{"formula": "lithium gallium niobium oxide Li7GaNb2O10", "sg": "P-1", "case": "(-212) surface", "xc": "DFT-r2SCAN", "surface formation energy [J/m^2]": 0.89}
{"formula": "WAl3 intermetallic", "sg": "C2/m", "case": "(001) surface", "xc": "DFT-r2SCAN", "surface formation energy [J/m^2]": 1.28}
{"formula": "Sr3Al2F12", "sg": "Ia-3d", "case": "(100) surface", "xc": "DFT-r2SCAN", "surface formation energy [J/m^2]": 0.51}
{"formula": "niobium vanadium carbide NbV5C3", "sg": "C2/m", "case": "(021) surface", "xc": "DFT-r2SCAN", "surface formation energy [J/m^2]": 2.96}
{"formula": "Ta2Co3Ga intermetallic", "sg": "P6_3/mmc", "case": "(10-12) surface", "xc": "DFT-r2SCAN", "surface formation energy [J/m^2]": 2.66}
{"formula": "KLiAgSbSe2S2", "sg": "C2", "case": "(001) surface", "xc": "r2SCAN+rVV10", "surface formation energy [J/m^2]": 0.34}
{"formula": "Ag24OS7Br8", "sg": "P-1", "case": "(010) surface", "xc": "DFT-r2SCAN", "remark": "perhaps lowered by a distortion", "surface formation energy [J/m^2]": 0.17}
{"formula": "OsIrSiP7", "sg": "P1", "case": "(120) surface", "xc": "DFT-r2SCAN", "remark": "may be polar", "surface formation energy [J/m^2]": 1.51}
{"formula": "silver ruthenium oxide Ag4Ru4O13", "sg": "R-3m", "case": "(11-20) surface", "xc": "DFT-r2SCAN", "surface formation energy [J/m^2]": 0.85}
{"formula": "Sc2Os", "sg": "I4/mcm", "case": "(101) surface", "xc": "DFT-r2SCAN", "surface formation energy [J/m^2]": 1.64}
{"formula": "calcium platinum germanide Ca3Pt4Ge13", "sg": "Pm-3n", "case": "(211) surface", "xc": "DFT-r2SCAN", "remark": "perhaps lowered by a distortion", "surface formation energy [J/m^2]": 0.76}
{"formula": "yttrium scandium molybdenum antimonide Y3Sc3MoSb2", "sg": "P-62m", "case": "(0001) surface", "xc": "DFT-r2SCAN", "surface formation energy [J/m^2]": 1.31}